Calculated properties

LaFe$_9$Si$_4$ [No. 140] / r²SCAN / La atomic magnetic moment μ(La) -0.19 μ_B / Si atomic magnetic moment μ(Si) -0.10 μ_B
LaMnFeO5 [Pbam] / r²SCAN+U / depth of the opposite-spin VBM below the overall VBM 0.66 eV / fully spin-polarised energy range at the bottom of the conduction band 0.69 eV